We ran GGA-PBEsol on GaInAsSb (space group P3m1) and found that its elastic tensor component C44 is 21.71 GPa.
We ran GGA-PBEsol on CoNi3B2 (space group Fmm2) (+2% uniaxial strain along [001]) and found that its cell volume per atom is 9 Å^3/atom.